Simulation summary

Task: estimate the r2SCAN+rVV10 result for Sb adatom on free-standing 1L 1H-MoSe2 with a V_Mo + 3V_Se defect complex of adjacent sites, cut from the upper face (where it lands from above, in a periodic sheet of 77 atoms).
Answer: highest filled level relative to the vacuum (on the atom's side) -5.24 eV and lowest empty level relative to the vacuum (on the atom's side) -4.74 eV

Q: What does ωB97M-V//r2SCAN+rVV10 give for the etch step *Hf + *OH + HF(g) + H2O(g) → *Hf-F + H2O(g) + H2O(g) (HF turning OH into H2O, with H2O as the proton's relay) on OH-covered amorphous HfO2 (6.7 nm⁻²) (1.19 nm² cell) (remark: not checked against measurements; a better way to the gas may need less; one patch of a glass that a learned potential made)?
A: The desorption energy of both gaseous products is 1.14 eV.

Task: estimate the ωB97M-V//ωB97X-D3(BJ) result for the dipolar dissociation (DD) channel e⁻ + BF(NH2) → F⁻ + [B(NH2)]⁺ + e⁻ (gas phase) (remark: not checked against measurements).
Answer: thermochemical threshold energy at 0 K 11.15 eV

Task: estimate the r2SCAN+rVV10//rev-vdW-DF2 result for the reaction Si2H6* → 2 SiH3* on Si-terminated C54-TiSi2(111) precovered with 10.3 Cl per nm² (1.36 nm² cell) (remark: not checked against measurements; the surface itself rearranges; the layer rearranges into a lower form than its reference; an adsorbed state may be short-lived; it may split as it lands; the layer has a lower arrangement that the search missed; may include a further rebuilding of the surface).
Answer: reaction energy (each species adsorbed separately) 0.72 eV

Task: estimate the RPBE//r2SCAN+rVV10 result for an inhibitor layer of pentanenitrile (bound by BuCN → C5H8N* + ½ H2) on clean Ru(0001) (1.57 nm² cell) (remark: r2SCAN+rVV10 missed its lab check on layers' densities and losses).
Answer: reaction energy per added molecule (from 0 to 0.6 per nm²) 0.33 eV, reaction energy per added molecule (from 0.6 to 1.3 per nm²) 0.49 eV, reaction energy per added molecule (from 1.3 to 1.9 per nm²) 0.66 eV, reaction energy per added molecule (from 1.9 to 2.5 per nm²) 1.35 eV and reaction energy per added molecule (from 2.5 to 3.2 per nm²) 3.32 eV

Task: estimate the ωB97M-V/SMD//B3LYP-D4 with 12 explicit outer waters result for the Ge(OH)6²⁻ ion in water solution (octahedral, singlet).
Answer: mean total intrinsic atomic orbital charge on the outer waters -0.79 e

Q: What does r2SCAN+rVV10 give for an isolated slab of 6 cation layers cut parallel to the (-201) plane of β-Ga2O3 (space group C2/m) (indexed on a 12.2 × 3.0 × 5.8 Å cell, 2×1 cell, with 2 NH3 taken up on each face per 45 Å² cell) (remark: not checked against measurements)?
A: The mean bond length of NH2 bound to 1 cation (at the surface) is 1.92 Å, the mean Bader charge of NH2 bound to 1 cation (at the surface) is -0.58 e, the mean bond length of NH3 bound to 1 cation (at the surface) is 2.04 Å, the mean Bader charge of NH3 bound to 1 cation (at the surface) is 0.09 e, the mean bond length of O bound to 3 cations (at the surface) is 1.90 Å and the mean Bader charge of O bound to 3 cations (at the surface) is -1.30 e.

Task: estimate the r2SCAN+rVV10 result for BCl3 on Ge(100)-(2×1) where every dimer carries one OH on one atom and one H on the other, the OH always on the same side of the row (coverage 0.78 per nm², intact) (remark: at best metastable, as a reacted form is lower in r2SCAN+rVV10).
Answer: deformation energy of the surface 0.43 eV, deformation energy of the adsorbate 1.41 eV, interaction energy of the deformed adsorbate and surface -3.29 eV, nonlocal dispersion term of the adsorption energy -0.34 eV, zero-point energy change on adsorption 0.02 eV and highest harmonic wavenumber of the adsorbate 998 cm-1

Q: What does HSE06 on r2SCAN geometries give for an O atom (neighbours In at 2.05 Å (which has 5 O), In at 2.09 Å (5 O), In at 2.17 Å (6 O); 2.53 Å from the defect) at an O vacancy holding one H (charge +1; as H on metal; the missing O was bonded to 4 In; nearest metals In at 2.1 Å, In at 2.2 Å, In at 2.2 Å, In at 2.4 Å and Zn at 3.5 Å) in amorphous ternary oxide containing indium and zinc in a mole ratio of 1 to 1 (remark: such values missed their lab check; a learned potential made the glass)?
A: The quadrupole coupling C_Q of ¹⁷O is -3.80 MHz and the field-gradient asymmetry η is 0.57.

Q: What does LAK on r2SCAN geometries give for an O atom (bonded to 1 In and 3 Zn; 3.37 Å from the defect) at interstitial H (charge +1; as a hydroxyl; nearest metals Zn at 2.1 Å, Zn at 2.4 Å, In at 2.6 Å, In at 2.7 Å and Zn at 2.7 Å) in amorphous ternary oxide containing indium and zinc in a mole ratio of 1 to 3 (remark: such values missed their lab check; a learned potential made the glass; includes a lasting rearrangement of the glass)?
A: The quadrupole coupling C_Q of ¹⁷O is -2.04 MHz.

Q: What does ωB97M-V/SMD//B3LYP-D4 with no outer waters give for aqueous [Fe(C2H9N2)(OH)(H2O)4]³⁺ (octahedral, sextet, ligand bound by 1 amine N, protonated at amine N; ligand, in any protonation state: ethylenediamine)?
A: The Wiberg bond order from Fe to the ligand's amine N is 0.29, the Wiberg bond order from Fe to hydroxide is 0.63, the lowest Wiberg bond order from Fe to water is 0.17 and the highest Wiberg bond order from Fe to water is 0.23.

Q: What does ωB97M(2)//PBE0-D3(BJ) give for the gas-phase reaction Ru(CH2CHCHCH2)(CO)3 → Ru(CO)3 + CH2CHCHCH2 (remark: not checked against measurements)?
A: The reaction enthalpy at 298 K is 303.3 kJ/mol.

Q: What does PBEsol on HSE06 geometries give for the P–vacancy complex (P(Ge)–V(Si)) in zinc-blende Si0.5Ge0.5 (an ordered alloy, charge -2, spin 1/2, about Cs symmetry, nucleus: Si with 4 Ge at 2.40 to 2.44 Å, 4.44 Å from the atom with the most spin, mean of 2 alike)?
A: The net spin on the atom (in its Voronoi cell) is 0.012 electrons.

Task: estimate the HSE06 result for an O vacancy holding one H in amorphous InGaZnO4 (mean over 4 sites with 1 In + 1 Ga + 2 Zn around the site, Fermi level at the conduction band minimum, against ½O2 and ½H2) (remark: a learned potential made the glass; not checked against measurements).
Answer: formation energy (charge +1) 2.87 eV

Task: estimate the r2SCAN result for an In atom (bonded to 5 O at 2.08 to 2.16 Å) in amorphous In-Ga-Zn-O (In:Ga:Zn = 3:1:2) (defect-free, quenched sample 1) (remark: such values missed their lab check, which had only other elements; a learned potential made the glass).
Answer: quadrupole coupling C_Q of ¹¹⁵In -220 MHz and field-gradient asymmetry η 0.49

Task: estimate the r2SCAN+rVV10 result for H2 adsorbed on a full inhibitor layer of acetylacetone (enol) (bound by Hacac + NH2* → C5H7O2* + NH3; 3.4 per nm²) on amorphous Si3N4 with 4.3×10¹⁴ cm⁻² NH2 and 4.3×10¹⁴ cm⁻² NH (1.16 nm² cell) (remark: this method missed its lab check on layers' densities and losses; one patch of a glass that a learned potential made; the slab has a lower form).
Answer: molecular adsorption energy (negative if bound) -0.07 eV